First-principles data

| crystal | system | method | remark | result |
|---|---|---|---|---|
| polar orthorhombic (Pca21) Hf0.5Zr0.5O2 with La on 6.25% of the cation sites and Ta on 6.25% of the cation sites | (001) film at -2% biaxial strain, one quasi-random Hf14Zr14La2Ta2O64 cell, uniform polarization reversal with oxygen crossing the cation planes, through Pbcm | r2SCAN+rVV10 | - | volume per cation at the transition state 33.05 Å^3; calculated band gap Eg (at the transition state) 4.03 eV |
| baddeleyite-type hafnium oxide | nearest-neighbor F_i–Ca_Hf pair, overall spin moment 1 μB when the defect charge is -2, 0 μB when it is -3, metastable arrangement when it is -3 | hybrid DFT (HSE06) | one charge is never the lowest (negative U); such energies were too low in their lab check | vertical emission energy for radiative capture of an electron by the defect in charge state -2 1.55 eV; Franck-Condon photoionization energy for electron release from charge -3 4.91 eV |
| amorphous indium gallium zinc oxide with an atomic ratio of In:Ga:Zn = 1:1:4 | O atom (neighbours Ga at 1.82 Å (which has 5 O), Zn at 1.91 Å (4 O), In at 2.10 Å (6 O)), sample 6, generated by quenching, no defect introduced, smeared by 1 eV, energy axis anchored to the peak position measured for ZnO | r2SCAN with half a core hole | such values missed their lab check; a learned potential made the glass | oxygen K-edge photoabsorption onset (defined by σ reaching 0.25 Mb) 532.12 eV; absorption-weighted mean photon energy ⟨E⟩ at the O K edge from 528 to 548 eV 539.05 eV; O K-edge XANES peak energy (peak 1 of 4) 535.1 eV; O K-edge absorption peak energy (2nd of 4 peaks) 537.7 eV; energy of the 3rd of 4 absorption maxima at the oxygen K edge 543.8 eV; X-ray absorption peak energy Ep (O K edge, 4th of 4 peaks) 547.4 eV |
| amorphous Si30B8O72 (borosilicate glass, 4 B : 15 Si) | one HF molecule | transition-state theory on r2SCAN+rVV10 | not checked against measurements; the glass is a bond-switching model; uncertain by an order of magnitude or more; a real film may be far more permeable; in some cells one of the path's saddles is unconfirmed, so the barrier may be too low | log10 P (P in mol m⁻¹ s⁻¹ Pa⁻¹, dilute gas, 200 °C, median of 5 cells) -15.5; log10 P (P in mol m⁻¹ s⁻¹ Pa⁻¹, dilute gas, 400 °C, median of 5 cells) -15.3; log10 P (P in mol m⁻¹ s⁻¹ Pa⁻¹, dilute gas, 900 °C, median of 5 cells) -15.1 |